HSE06 on r²SCAN geometries gives an O atom (bonded to 3 In and 1 Ga at 2.07 to 2.30 Å) in a-In-Ga-O (cation ratio In:Ga = 2:1) (pristine, quenched model 5) (remark: such values missed their lab check; a learned potential made the glass) a ¹⁷O QCC (C_Q) of 2.93 MHz.
LAK on r²SCAN geometries gives an O atom (bonded to 1 In and 2 Ga; 2.43 Å from the defect) at an O vacancy (charge +2; the missing O was bonded to 1 In, 1 Ga and 1 Zn; nearest metals In at 2.1 Å, Ga at 2.1 Å, Zn at 2.4 Å, In at 3.2 Å and Ga at 3.3 Å) in amorphous In-Ga-Zn-O (In:Ga:Zn = 3:1:1) (remark: such values missed their lab check; a learned potential made the glass) a ¹⁷O QCC (C_Q) of 5.19 MHz.
HSE06 on r²SCAN geometries predicts that an O atom (bonded to 3 In at 2.04 to 2.07 Å) in amorphous In-Ga-Zn-O (In:Ga:Zn = 2:1:2) (pristine, quenched model 5) (remark: such values missed their lab check; a learned potential made the glass) has a ¹⁷O QCC (C_Q) of 4.78 MHz.
LAK on r²SCAN geometries predicts that an O atom (bonded to 2 In and 2 Zn; 2.93 Å from the defect) at interstitial H (charge +1; as a hydroxyl; nearest metals Zn at 2.3 Å, Zn at 2.4 Å, In at 2.7 Å, Zn at 2.9 Å and In at 2.9 Å) in a-In-Zn-O (cation ratio In:Zn = 2:1) (remark: such values missed their lab check; a learned potential made the glass) has a ¹⁷O QCC (C_Q) of 2.76 MHz.